First-principles data

r²SCAN-D4/SMD//B3LYP-D4 with 12 explicit outer waters run on binding of C6H15NO3 to [Ru(H2O)6]³⁺ in water to give [Ru(C6H15NO3)(H2O)3]³⁺ and 3 H2O, ligand, in any protonation state: triethanolamine (remark: the same calculation in ωB97M-V/SMD missed its lab check; the method's mean absolute error on like measurements is 1.9 log units) finished: log stability constant (log₁₀ K) at 25 °C = 12.1
scalar-relativistic Hartree-Fock run on isolated neutral N–Y atom pair, pair energy minus the sum of the isolated-atom energies, lowest state found (remark: not checked against measurements) finished: pair potential V(r) at r = 0.15 Å = 9091.7 eV, pair potential V(r) at r = 0.2 Å = 5310.4 eV, pair potential V(r) at r = 0.25 Å = 3437.3 eV, pair potential V(r) at r = 0.3 Å = 2283.3 eV, pair potential V(r) at r = 0.35 Å = 1560.7 eV, pair potential V(r) at r = 0.4 Å = 1099.8 eV
LAK ΔSCF on r²SCAN geometries run on am-InGaZnO4, Ga atom (neighbours O at 1.83, 1.83, 1.84 and 1.89 Å; nearest metal Zn at 2.94 Å; 2.18 Å from the defect) at an O vacancy (charge +2; the missing O was bonded to 3 In and 1 Ga; nearest metals Ga at 2.2 Å, In at 2.2 Å, In at 2.3 Å, In at 2.6 Å and Ga at 3.4 Å) (remark: not checked against measurements; a learned potential made the glass; without the cell's charged background, about 0.2 eV higher per unit of positive charge) finished: ΔBE(Ga 2p) relative to the Ga mean in the defect-free film = 0.82 eV
rev-vdW-DF2//r²SCAN+rVV10 run on ClF3 adsorbed on amorphous SiO2 with 4.1 Si-CH3 per nm², coverage 0.69 per nm², intact (remark: not checked against measurements; one small patch, and a learned potential made the glass; at best metastable, as a reacted form is lower in r2SCAN+rVV10) finished: Ead (negative values indicate attraction to the surface) = -0.48 eV
one-shot HSE06 on r²SCAN+rVV10 orbitals and geometries run on isolated slab with 8 metal-atom layers built from bulk P42/nmc HfO2 in the (112) orientation, each surface loses 3 O per 36 Å² cell and gains 2 F per O lost, hkl referred to a 3.6 × 3.6 × 5.2 Å cell (remark: not checked against measurements; the film left that phase as it relaxed, and what it became depends on the search) finished: surface excess energy per unit area, averaged over the top and bottom surfaces and referenced to the crystal and free HF and H2O at 0 K = -1.220 J/m2, ΔE vs. bulk m-phase (P21/c) and free HF and H2O at 0 K = -190.6 meV per cation, E(products) − E(reactants) per O replaced by 2 F when the clean slab reacts with HF and liberates H2O = -2.204 eV
r2SCAN run on am-In2O3, In atom (bonded to 6 O; 3.70 Å from the defect) at an O vacancy holding one H (charge +1; as H on metal; the missing O was bonded to 4 In; nearest metals In at 1.8 Å, In at 2.6 Å, In at 2.6 Å, In at 3.6 Å and In at 3.6 Å) (remark: such values missed their lab check, which had only other elements; a learned potential made the glass; includes a lasting rearrangement of the glass) finished: ¹¹⁵In C_Q = 240 MHz, EFG asymmetry parameter η = 0.11
optB88-vdW//rev-vdW-DF2 run on reaction 1/2 [RhCl3]2(g) + 4 AlI3(g) → RhAl(s) + 3 AlClI2(g) + 3 I2(g) (remark: this method missed its lab check, putting depositions too far uphill) finished: reaction energy (electronic) = -1.12 eV, ΔrG at 200 °C, pi = 1 bar for every gas = -1.96 eV, ΔrG at 300 °C, pi = 1 bar for every gas = -2.12 eV, ΔrG at 400 °C, pi = 1 bar for every gas = -2.28 eV
r²SCAN+rVV10 run on SiCl4 on an otherwise clean Ir(111) surface, intact molecule, surface coverage 0.98 nm^-2 (remark: this method missed its lab check; at best metastable, as a reacted form is lower in r2SCAN+rVV10) finished: Ead (negative values indicate attraction to the surface) = -1.07 eV
r²SCAN-D4//PBE0-D3(BJ) run on the gas-phase reaction SiCl2(thf) → SiCl2 + THF, thf: tetrahydrofuran (remark: not checked against measurements) finished: BDE at 298 K = 79.9 kJ/mol
PBEsol run on monoclinic (P21/c) Hf0.5Zr0.5O2 with Y on 6.25% and Ti on 3.12% of cation sites and compensating vacancies on 1.56% of O sites, relaxed lattice parameters and positions (zero stress), one Zr15Hf14Y2TiO63 SQS, no configurational averaging finished: average clamped static dielectric constant = 19.5, lowest principal static dielectric constant at constant strain = 16.7, second-largest principal static permittivity at constant strain = 20.0, highest principal static relative permittivity at constant strain = 21.8
HSE06 (relaxed in HSE06) run on F on O's site in amorphous In-Ga oxide (In:Ga = 3:1), at an O site originally bonded to Ga at 1.81 Å, Ga at 1.99 Å, In at 2.10 Å (remark: a learned potential made the glass; not checked against measurements; one site in one model) finished: ΔE_rxn of O vacancy filling (½F2 reference, charge 0 → +1, EF = EC, negative when favored) = -4.22 eV, ΔE_rxn of O vacancy filling (½F2 reference, charge +2 → +1, EF = EC, negative when favored) = -4.02 eV
r²SCAN ΔSCF on r²SCAN+rVV10 geometries run on clean β-Ga2O3(010) surface, C atom (in C5H7O2; bonded to O and 2 C; one of 2 alike) of reacted acetylacetone (enol) (split into C5H7O2 (on Ga) and H (on O)), surface concentration Γ = 0.73 nm⁻² (remark: not checked against measurements; the surface is metastable, as it has a lower form; other products may be lower) finished: initial-state part of the C 1s shift (relative to C bonded to O and 2 C in gaseous Hacac, 1.31, 1.38 and 1.49 Å from its heavy neighbours) = 1.72 eV